Computed values

[Cu(C₂H₆O₂)(H₂O)₂]+ in water, distorted T-shaped, singlet, ligand bound by 1 alcohol OH, protonated at alcohol O and coordinated alcohol O; ligand, in any protonation state: ethylene glycol / ωB97M-V/SMD//B3LYP-D4 with no outer waters / Cu–OH (ligand alcohol) Wiberg bond order: 0.07 / minimum copper–water Wiberg bond index: 0.18 / WBI_max(Cu–OH₂): 0.19